Crystal & Symmetry & System & Method & Remark & Result \\
\hline
TaSn$_4$S$_7$Se$_3$ & P3m1 & In-on-Sn substitution (In$_\text{Sn}$) (site 3 of 4), substituted fraction x = 1/12 & rVV10 & - & DOS within ~0.4 eV of E$_F$ 0.265 states/eV per atom \\
Y$_2$HfP$_3$ & P$\bar{3}$m1 & - & DFT (PBEsol) & - & DOS within ~0.4 eV of E$_F$ 0.255 states/eV per atom \\
MgPd$_2$Ag & P4/mmm & Au-on-Pd substitution (Au$_\text{Pd}$), substituted fraction x = 1/16 & HSE06 hybrid DFT & doubtful: the average over energy may be far from the value at the Fermi level itself, and can even change the other way & DOS within ~0.4 eV of E$_F$ 0.217 states/eV per atom \\
GdSnO & P4/nmm & neutral Gd vacancy, 24-atom cell & DFT (PBEsol) & doubtful & DOS within ~0.4 eV of E$_F$ 0.325 states/eV per atom \\
CsCl-type IrAl & - & Ge-on-Ir substitution (Ge$_\text{Ir}$), substituted fraction x = 1/16 & AM05 & - & DOS within ~0.4 eV of E$_F$ 0.270 states/eV per atom \\
Sn$_6$Se$_5$ & C2/m & - & HSE06 hybrid DFT & - & DOS within ~0.4 eV of E$_F$ 0.275 states/eV per atom \\
ZrS & P4/nmm & Cl-on-S substitution (Cl$_\text{S}$), substituted fraction x = 1/16 & HSE06 hybrid DFT & - & DOS within ~0.4 eV of E$_F$ 0.467 states/eV per atom \\
anticotunnite Mg$_2$Si & - & Cd-on-Mg substitution (Cd$_\text{Mg}$) (13-fold site), substituted fraction x = 1/32 & DFT (PBEsol) & - & DOS within ~0.4 eV of E$_F$ 0.240 states/eV per atom \\
Ta3W & P4/mmm & - & r2SCAN+SOC & - & DOS within ~0.4 eV of E$_F$ 1.074 states/eV per atom \\
La$_4$Pt$_3$Ag & Pmm2 & - & HSE06 hybrid DFT & - & DOS within ~0.4 eV of E$_F$ 0.646 states/eV per atom \\
Mg$_2$In$_2$La$_2$PtLi & P1 & - & DFT (PBEsol) & - & DOS within ~0.4 eV of E$_F$ 0.603 states/eV per atom \\
TaWMo$_2$Co$_{12}$ & P$\bar{6}$m2 & Re-on-Mo substitution (Re$_\text{Mo}$), substituted fraction x = 1/6 & r2SCAN+rVV10 & - & DOS within ~0.4 eV of E$_F$ 0.658 states/eV per atom; spin polarization near the Fermi level -4.60 %; total magnetic moment per cell 20.41 μ_B; highest spin magnetic moment among all atomic sites 0.838 μ_B \\